Compound, System, Theory, Remark, Result
M-phase (P21/c) HfO₂ (001) film with 6 layers of metal ions and vacuum on both sides, "Be-doped on Hf sites in a 2×1 cell, 1 Be and 1 O vacancy per 53 Å² cell, bare, dopants in the middle layers", one-shot HSE06 on r2SCAN+rVV10 orbitals and geometries, not checked against measurements; the doped film is only metastable; the k-mesh can miss a band edge, E_vac − E_VBM at the surface with the higher E_vac 8.17 eV; ionisation potential referenced to the lower of the two faces' vacuum levels 7.20 eV; electron affinity χ on the side with the higher vacuum level 3.66 eV; electron affinity of the surface with the lower vacuum level 2.69 eV; computed bandgap (counting any surface states) 4.51 eV
"free-standing ZrO₂ slab (parent phase: non-polar orthorhombic Pbcn, orientation: (100), cation layers: 6)", "clean slab, indexed to a 5.0 × 5.6 × 5.2 Å bulk cell", HSE06 on r2SCAN+rVV10 geometries, not checked against measurements; the Pbcn crystal isn't quite a minimum; it may have no barrier to the lower form; only metastable; the k-mesh can miss a band edge, "energy from the valence band maximum to the vacuum level (average of both surfaces) 7.78 eV; depth of the conduction band minimum below the vacuum level, averaged over both faces 2.98 eV"